Computed values

Task: estimate the hybrid DFT (HSE06) result for HfSc₅Ru₈In₂ (space group P2/m).
Answer: N(E) within ~0.4 eV of EF 0.455 states/eV per atom and mixing enthalpy with respect to R3̄m Hf₃Ru₄In and R3̄m Sc₃Ru₄In -14.33 meV/atom

Q: What does r²SCAN+D3(BJ) give for substitutional Cl on the Te site (site 2 of 2) in Ga₈Te₂Se₅S (space group P1) (1 out of 4)?
A: The a-axis length is 3.792 Å, the b-axis lattice constant is 6.590 Å, the length of lattice vector c is 16.67 Å, the ⟨d⟩ from the doped site to its 3 NNs is 2.543 Å and the ΔV_atom/V_atom is -1.200 %.

Task: estimate the r²SCAN+SOC result for a neutral Cu vacancy defect in AgCu₆ (space group R3̄) (Cu-rich environment, 28 atoms per supercell) (remark: doubtful: it includes the strain energy of another functional's geometry).
Answer: formation enthalpy 1.04 eV

Q: What does DFT (LDA) give for a (101) film of CdO (about 10 Å thick, with Zn for the outermost Cd)?
A: The E_vac − E_CBM is 5.33 eV.

Q: What does DFT (r2SCAN) give for CoPt₄(110) surface (space group I4/m) (8.6 Å thick film)?
A: The calculated bandgap is 0.00 eV.

Q: What does PBEsol+DMFT give for a neutral P vacancy (next to 4 Mn) in La2Mn3RhP4 (space group P-4m2) (30-atom cell)?
A: The max. long-lived d moment (PM state) is 3.137 μ_B and the max. instantaneous d moment is 3.380 μ_B.

Q: What does DD-r²SCANH give for substitutional I on the S site (site 1 of 3) in orthorhombic copper zinc silicon sulfide (6.25% I doping)?
A: The calculated HOMO-LUMO gap is 1.268 eV, the total spin moment ms of the cell is 1 μ_B and the largest atomic spin magnetic moment is 0.272 μ_B.

Q: What does DFT-PBEsol give for W₂IrRh(100) surface (space group I4/mmm) (5.8 Å thick film)?
A: The E_vac − EF is 4.77 eV.

Task: estimate the r²SCAN-L result for AgSn₄Sb₅ (space group I4/mmm).
Answer: N(E) within ~0.4 eV of EF 0.508 states/eV per atom

Task: estimate the DFT-PBEsol result for substitutional Sn on the I site (site 1 of 2) in RbAuI₄O₁₂ (space group C2) (1 out of 8) (remark: doubtful).
Answer: total spin moment ms of the cell 0.108 μ_B and largest atomic spin magnetic moment 0.018 μ_B

Task: estimate the r²SCAN+SOC result for substitutional Te on the As site in Rb₄PtAs₂ (space group R3̄m) (1 out of 8) (remark: doubtful: it includes the strain energy of another functional's geometry).
Answer: ΔE_sub -1.33 eV

Task: estimate the rVV10+U result for substitutional Mn on the Mg site in MgCN₂ (magnesium cyanamide) (space group R3̄m) (1 out of 8).
Answer: total spin moment ms of the cell 5.001 μ_B and largest atomic spin magnetic moment 4.552 μ_B